Computed values

Task: estimate the PBEsol on HSE06 geometries result for an interstitial Cu atom (Cuᵢ) in Si (charge 0, spin 1/2, about Td symmetry, nucleus: Si with 4 Si at 2.36 to 2.39 Å and 1 Cu at 2.71 Å, 2.71 Å from the atom with the most spin, mean of 6 alike) (remark: probably depends on the cell's size; the isotropic part lacks core polarization).
Answer: A_iso(²⁹Si) -21.0 MHz and silicon-29 dipolar hyperfine coupling constant (A∥ − A_iso)/2 -0.07 MHz

Q: What does DFT-HSE06 give for C on O's site next to Si on Hf's site in monoclinic HfO2 (P21/c) (charge -1, spin 1/2, on the O site with 4 Hf at a mean 2.20 Å, about C1 symmetry, nucleus: Hf with 6 O at 2.03 to 2.26 Å and 1 C at 2.38 Å, 2.38 Å from the atom with the most spin) (remark: this charge is never the stable one; the isotropic part lacks core polarization)?
A: The ¹⁷⁷Hf Fermi contact hyperfine interaction is 85.8 MHz and the ¹⁷⁷Hf anisotropic hyperfine parameter b (A∥ = a + 2b) is 10.0 MHz.

Q: What does ωB97M-V/SMD//B3LYP-D4 give for the second intermediate in the aqueous cleavage of the Ti-O bond of Ti(OH)3-OTi(OH)3 (a cluster model of TiO2) by acetic acid (3 further explicit waters, etchant at 1 mol/L, a path on which the metal first binds the new group; at this point: with the bond whole and a new group other than water on the metal)?
A: The Wiberg bond order (WBO) of the titanium–oxygen bond to the leaving group is 0.45, the net atomic charge of the titanium centre from intrinsic atomic orbitals is 1.49 e and the q_IAO(leaving O) is -0.82 e.

Task: estimate the DFT-HSE06 result for an interstitial H atom (Hᵢ) in 2H-MoS₂ (P6₃/mmc) (total magnetic moment 1 μB for q = 0 and 0 μB for q = -1) (remark: such energies were too low in their lab check).
Answer: optical ionization energy (vertical) for electron detrapping from charge -1 0.28 eV, vertical emission energy for recombination of a valence band hole with the defect in charge state -1 1.05 eV and vertical optical ionization energy, hole to the valence band, initial charge state 0 1.29 eV

Q: What does r2SCAN+rVV10 give for the β-Si₃N₄ (101̄0) facet taken from the bare state to a loading of 4.5 adsorbed HBr per nm² (1.32 nm^2 surface supercell) (remark: a rebuilt layer, which a real surface needn't reach)?
A: The modification-induced vacuum level shift, measured against the potential deep inside the slab is -0.48 eV.

Task: estimate the PBEsol on r2SCAN geometries result for a single interstitial Be atom in a-Ru₇₂B₂₈ (optimized from starting points in the largest free-volume pockets, avg. over sites) (remark: not checked against measurements; a learned potential made the glass).
Answer: incorporation energy with respect to bulk Be -0.65 eV and E_sol at the saddle point of the easiest hop, referenced to bulk Be 0.70 eV

Task: estimate the rev-vdW-DF2 result for a 5-atom Rh nucleus on low-cristobalite SiO₂(101) covered with 4.9 NH₂ per nm² (most favorable adsorption geometry found, cluster unreacted with the surface) (remark: the same calculation in r2SCAN+rVV10 missed its lab check; the surface is metastable, as it has a lower form).
Answer: energy per atom to break the cluster up completely into isolated adatoms on the surface 1.08 eV, E_form per atom (vs. bulk metal) 2.56 eV and cohesive energy per atom of the adsorbed cluster, including its bonding to the surface, vs. free atoms (positive = bound) 3.55 eV

Q: What does optB88-vdW//rev-vdW-DF2 give for CH₃CH₂I* dissociation to C₂H₅* + I* on F/Rh(111) with 9.9 F atoms/nm² (cell cross-section 1.01 nm^2) (remark: not checked against measurements)?
A: The reaction energy for separately adsorbed reactants and products is -0.45 eV.

Task: estimate the r2SCAN+rVV10//rev-vdW-DF2 result for the SiH₃CH₃ adsorbate on the NiSi(111) slab with mixed Ni–Si termination and a pre-existing Cl adlayer of 6.9 atoms/nm² (cell cross-section 1.16 nm^2) (remark: the same calculation in rev-vdW-DF2 missed its lab check on clean surfaces; it binds differently on the clean surface).
Answer: coverage-induced change in adsorption energy from the clean surface (positive if weaker) -0.08 eV

Q: What does PBE0-D3(BJ)//ωB97X-D3(BJ) give for the gas-phase dissociative ionization e⁻ + BCpMe2 → BCpMe⁺ + CH3 + 2 e⁻ (remark: not checked against measurements)?
A: The thermochemical threshold at 0 K is 8.38 eV.

Q: What does r2SCAN on HSE06 geometries give for Sc on Si's site in Si2N2O (Cmc21) (charge +1, spin 1, about C1 symmetry, nucleus: Sc with 1 O at 1.85 Å and 4 N at 1.97 to 2.87 Å, part of the defect, 2.17 Å from the atom with the most spin) (remark: not checked against measurements; the sign means little, as η is near 1)?
A: The ⁴⁵Sc quadrupolar coupling constant C_Q is 51.0 MHz.

Q: What does DFT-r2SCAN give for an O atom (bonded to 3 In and 1 Zn; 2.94 Å from the defect) at an O vacancy (charge 0; the missing O was bonded to 1 In and 2 Zn; nearest metals Zn at 1.6 Å, Zn at 1.6 Å, In at 1.8 Å, In at 3.1 Å and In at 3.6 Å) in amorphous InZnO_x (In/Zn = 5/1) (remark: not checked against measurements; a learned potential made the glass; with the core hole its sign may differ)?
A: The initial-state O 1s binding energy relative to the average for oxygen in the defect-free film is 0.15 eV and the initial-state O 1s core-level shift (CLS) from the same atom's binding energy in the pristine structure is -0.01 eV.